* bcc Sr (110) surface, d_slab = 13.2 Å: PW91 (remark: doubtful: it includes the strain energy of another functional's geometry) γ_surf 0.36 J/m2
* AlIn5Te3Se3, atomically thin sheet: DFT (PBEsol) formation energy -0.39 eV/atom
* Li3Cl2I in I4/mmm: DFT (PBEsol) volume 20.1 Å3/atom
* SnBiSbTe4 in R3m, lead substitutional on bismuth, sublattice concentration 1/4: rev-vdW-DF2 lattice parameter a 4.387 Å, lattice constant c 41.74 Å, doped-site bond distance d_avg, averaged over the 6 nearest neighbours 3.219 Å, volume change per atom -0.680 %
* Pd3Ru2PtSi3 in Amm2: DFT (PBEsol) formation energy -0.54 eV/atom
* ordered Cd0.5Hg0.5Te in P-4m2: DFT (r2SCAN) volume 35.4 Å3/atom
* InSb, neutral interstitial lithium, supercell size: 32 atoms, chemical potential limit: Sb-rich: revTPSS (remark: doubtful) E_f -0.55 eV
* Al2TeSe in R3m, sheet, 3 layers: PBE+D3(BJ) orientationally averaged effective hole mass (harmonic average) 2.814 m0
* AlBNP in P-6m2, silicon substitutional on aluminum, Si doping level: 11.1%: PBE+D3(BJ) (remark: doubtful: the moment doesn't fit the electron count, so bands are partly filled on this k-mesh) calculated E_gap (HOMO-LUMO) 0.000 eV
* Sc2Au2SnGe in P-4m2, zirconium substitutional on scandium (site 2 of 2), sublattice concentration 1/8: DFT (r2SCAN) lattice parameter a 4.494 Å, lattice constant c 6.364 Å, doped-site bond distance d_avg, averaged over the 4 nearest neighbours 2.726 Å, volume change per atom 0.270 %
* NaBiSSe (11-20) surface in R3m, d_slab = 6.1 Å: r2SCAN+D4 (remark: doubtful: it includes the strain energy of another functional's geometry) γ_surf 0.72 J/m2
* ordered Hf0.5Zr0.5N (010) surface in C2/m, d_slab = 6.5 Å: DFT (PBE) γ_surf 2.66 J/m2